r2SCAN+rVV10 gives N2O6Pt (P2_1/c, monoclinic) an elastic constant C11 of 34.0 GPa, an elastic constant C12 of 25.1 GPa, an elastic constant C13 of 22.7 GPa, an elastic constant C22 of 53.8 GPa, an elastic constant C23 of 52.2 GPa and an elastic constant C33 of 96.9 GPa.

r2SCAN gives CaHf4Ir5 (P4/mmm, tetragonal) a bare conduction-electron plasma energy E_p of 4.52 eV, an unscreened plasma energy (minimum over polarisation directions) of 3.55 eV, a position of the lowest plasmon resonance of 15.36 eV, a Q_LSP (−ε′/ε″) at 633 nm of 0.21, a solar-weighted absorptance of an optically thick sample of 42 % and a visible light transmittance of a 10 nm film of 42 %.

r2SCAN gives Ca10O3Sb4 (I4/mmm, tetragonal) a calcium 3d density of states at the Fermi energy per eV per calcium atom of 0.51, an antimony 5s density of states at the Fermi energy per eV per antimony atom of 0.010, an antimony 5p density of states at the Fermi energy per eV per antimony atom of 0.041 and an oxygen 2p density of states at the Fermi energy per eV per oxygen atom of 0.019.

r2SCAN+rVV10 predicts that C15H11IO2S (P-1, triclinic) has a 2p orbital population per C atom (occupied states) of 2.8, a C 2p-band center vs. VBM (occupied states) of -4.98 eV, a 1s orbital population per H atom (occupied states) of 0.7, a H 1s-band center vs. VBM (occupied states) of -5.97 eV, a 2p orbital population per O atom (occupied states) of 4.5 and an O 2p-band center vs. VBM (occupied states) of -4.23 eV.

r2SCAN predicts that iridium-193 Mössbauer spectra of In3IrNb12 (Pmmm, orthorhombic) has a δ(Ir) relative to metallic Ir of 1.63 mm/s.

HSE06 predicts that CoI12Tb7 (R-3, rhombohedral) (remark: 4f levels left out) has a calculated minimum direct band gap of 0.65 eV, a calculated electronic band gap E_g with SOC included of 0.60 eV and a calculated smallest direct gap including spin–orbit coupling (SOC) of 0.64 eV.

r2SCAN predicts that MgAg3Sn (Cmcm) has a ⟨q_Bader⟩(Mg) of 1.58 e, a ⟨q_Bader⟩(Ag) of -0.37 e and a ⟨q_Bader⟩(Sn) of -0.46 e.

r2SCAN predicts that BaCoH6Rb (F-43m, cubic) has a ΔH_f of -0.45 eV per atom.